We ran r²SCAN+rVV10 on the reaction Ru(acac)2(CO)2 → Ru(acac)2(CO)* + CO (Ru(acac)2(CO)2 = bis(acetylacetonato)dicarbonylruthenium) at a full inhibitor layer of bis(dimethylamino)dimethylsilane (bound by SiMe2(NMe2)2 + H* → SiC4H12N* + C2H7N; 2.1 per nm²), less one molecule per cell, on amorphous SiO₂ with 4.1 OH/nm² (simulation cell cross-section 1.45 nm²) (remark: an unconfirmed saddle; one patch of a glass that a learned potential made; the reference layer relaxed to a lower form; the slab has a lower form) and found that its partial charge of the reacting O atom at the transition state from Bader analysis is -1.67 e, its partial charge of the reacting Ru atom at the transition state from Bader analysis is 1.38 e and its partial charge of the reacting C atom at the transition state from Bader analysis is 1.21 e.